Compound, Symmetry, Case, Theory, Remark, Result
YRh5SnP2, P4/mmm, -, SG4, -, mean density of states in a window of roughly ±0.4 eV centred on E_F 0.421 states/eV per atom
KAgC₂, "P4/mmm, tetragonal", -, N12-SX, -, calculated band gap 3.2 eV
WCuAl, "P3₁12, trigonal", -, GGA-PBEsol, -, average volume per atom 14 Å3/atom
chalcopyrite cadmium silicon diarsenide, -, -, HSE, -, C44 48.50 GPa; Poisson's ratio from the Hill-averaged bulk and shear moduli 0.280; longitudinal sound speed in the polycrystalline material 4.833 km s⁻¹; polycrystalline transverse sound velocity 2.671 km s⁻¹; elastic Debye temperature θ_D 307.5 K
Ni3Zn4, P63/m, "Al substituting for Zn (next to 9 Ni and 3 Zn), 1 in 16", GGA-PBEsol, -, mean density of states in a window of roughly ±0.4 eV centred on E_F 0.509 states/eV per atom
Cs₂MgI₄, "I4/mmm, tetragonal", "neutral I-site vacancy (VI) (next to 2 Mg), 35-atom simulation cell", HSE, -, calculated largest spacing between adjacent energy levels near the Fermi level 3.449 eV; calculated energy gap between occupied and unoccupied states 0.000 eV
NbRh, -, "film, in (101) orientation,, approx. thickness 11 Å, Ta instead of the outermost Nb", r²SCAN, -, work function 4.5 eV
CsHSe, "R3m, rhombohedral", -, GGA-PBEsol, -, bulk elastic modulus 10 GPa
monoclinic hafnium(IV) oxide(1 1 0), -, d_slab = 7.2 Å, DFT-LDA, doubtful: it includes the strain energy of another functional's geometry, specific surface energy 1.6 J/m²
YAuSi(112̄0), "P6₃mc, hexagonal", d_slab = 8.5 Å, MVS, doubtful, mean density of states in a window of roughly ±0.2 eV centred on E_F 0.268 states/eV per atom
K₂TeBr₄I₂(0 0 1), "C2/m, monoclinic", d_slab = 12.9 Å, GGA-PBEsol, -, E_vac − E_CBM 4.0 eV
Ca₆NiAs₂(101̄0), "P6̄2m, hexagonal", d_slab = 6.8 Å, GGA-PBEsol, -, specific surface energy 0.6 J/m²